Calculated properties

WMoP₂Br₂ (P6̄m2), P = 4 GPa
functional: r²SCAN+rVV10
theoretical electronic band gap: 0.00 eV

cubic copper chloride CuCl$_2$ (Fm$\bar{3}$m, no. 225)
functional: PBE+D3(BJ)
formation enthalpy: -0.12 eV atom⁻¹
experiment: CuCl2 (C2/m): formation enthalpy = -220.1 kJ/mol, or -0.7604 eV/atom (298 K)

monoclinic Au-In compound AuIn$_3$ (C2/m, no. 12), -0.75% biaxial strain in the (001) plane
functional: PET-MAD-S 1.6 (machine-learned potential)
remark: doubtful: it relaxed to a cell whose proportions differ from the given one's by over 8%
volume per atom: 24.6 Å³ per atom

trigonal HfSnS$_2$Te$_2$ (P3m1, no. 156), +0.5% biaxial strain in the (0001) plane
functional: PBE+D3(BJ)
theoretical electronic band gap: 0.00 eV